DFT results

When Os2BC3 (Fmm2) is calculated with PBEsol, the density ρ is 12.31 g cm⁻³, the average distance from each atom to its closest neighbor is 1.708 angstrom, the lattice constant a is 5.234 angstrom, the b-axis lattice constant is 8.961 angstrom, the c-axis length is 9.832 angstrom and the ⟨d⟩ from the Os site to its 4 NNs is 2.401 angstrom.

We ran PET-OMat-S (machine-learned potential) on Ag4S3 (I41/amd) and found that its lowest zone-center optical phonon frequency (negative if imaginary) is -25.59 cm⁻¹.